DFT results

ZnGePAs (No. 9), (010) surface plane, 15.7 Å film / HSE06 hybrid DFT / theoretical band gap 1.21 eV
CaZn₂AlSi (No. 119), (100) surface plane, 4.0 Å film / rev-vdW-DF2 / theoretical band gap 0.00 eV
Fr₄K₂I₃Cl₃ (No. 164) / DD-PBE0 / theoretical band gap 5.94 eV
ordered Hf₀.₅Ti₀.₅N (No. 164), (101̄0) surface plane, 6.2 Å film / DFT (PBEsol) / theoretical band gap 0.00 eV